Calculated properties

clean Si-Co-Si trilayer-terminated CoSi2(111), surface Co atom (bonded to 7 Si, and to N of the adsorbate; 0.5 Å below the adsorbate-free surface's top heavy atom) beside intact adsorbed NH2, areal coverage of 0.91 per square nanometer by PBEsol ΔSCF on r2SCAN+rVV10 geometries (remark: its lab check passed, but had no case like this; its calibration, in a metal, may not carry over) → cobalt 2p3/2 electron binding energy below the Fermi level after calibration against a single experimental peak 778.41 eV
bare Co(0001), surface Co atom (bonded to 9 Co, and to 2 F of the adsorbate; 0.1 Å above the adsorbate-free surface's top heavy atom) beside reacted F2 (split into 2 × F (on Co)), coverage 1.19 per nm² by r2SCAN ΔSCF on r2SCAN+rVV10 geometries (remark: its lab check passed, but had no case like this; its calibration, in a metal, may not carry over; other products may be lower; about the mean of a spin-split line) → cobalt 2p3/2 electron binding energy below the Fermi level after calibration against a single experimental peak 778.36 eV